Task: estimate the DFT-HSE06 result for the neutral point defect B_i in lanthanum tungsten nitride La3W2N6 (space group I4/mmm) (33-atom cell).
Answer: density of states within about 0.4 eV of the Fermi level 0.185 states/eV per atom

Q: What does HSE12s give for the tungsten titanium tin sulfide WTiSn2S8 (space group C2/m)?
A: The density of states within about 0.4 eV of the Fermi level is 0.320 states/eV per atom.